DFT results

With r2SCAN meta-GGA, we obtain for interstitial N in NiSi2 [Fm-3m] (most stable site, N next to 2 Si and 1 Ni) a d_min(N-Si) of 1.67 Å, a d_min(N-Ni) of 1.85 Å and a distance between the N atom and the closest Si site of the perfect lattice of 1.40 Å.